{"compound": "4-atom W cluster on TiN(111), with a full layer of O in the places of the next N, and H on one O in three", "system": "lowest-energy geometry found, no chemical reaction with the support", "method": "r2SCAN+rVV10", "remark": "this method missed its lab check; a much lower form may have been missed; rests on an intact structure that is metastable against reacting with the surface; an idealized termination", "Eb/n relative to isolated adatoms (positive = attractive) [eV]": 1.87, "energy to remove one atom from the cluster as an isolated adatom [eV]": 3.19, "E_f/atom, referenced to the bulk metal [eV]": 3.97, "average binding energy per atom of the supported cluster, free-atom reference (positive = bound) [eV]": 4.38, "E_frag (2 + 2 atoms, fragments adsorbed) [eV]": 4.43}